r2SCAN meta-GGA predicts that CuSc2Si2 in P4/mbm has a cell volume per atom of 16.6 Å³ per atom. r2SCAN meta-GGA predicts that Sc3AlO6 in R-3 has a bulk elastic modulus of 194 GPa. r2SCAN meta-GGA gives Y2CuSe in Cmcm a shear modulus G of 36 GPa and a tensile modulus of 93 GPa. r2SCAN meta-GGA gives RhNi2Ca4C5(0 0 1) surface in C2/m (no spin) a surface energy γ of 0.78 J/m2.